Calculated properties

crystal, space group, functional, "rms displacement at 298 K (Hg, c) [Å]", "rms displacement at 298 K (Hg, perpendicular to c) [Å]", "rms displacement at 298 K (Cd, c) [Å]", "rms displacement at 298 K (Cd, perpendicular to c) [Å]", "rms displacement at 298 K (Te, c) [Å]", "rms displacement at 298 K (Te, perpendicular to c) [Å]"
Cd3HgTe4, "I-42m, No. 121", r2SCAN+rVV10, 0.187, 0.188, 0.161, 0.162, 0.138, 0.140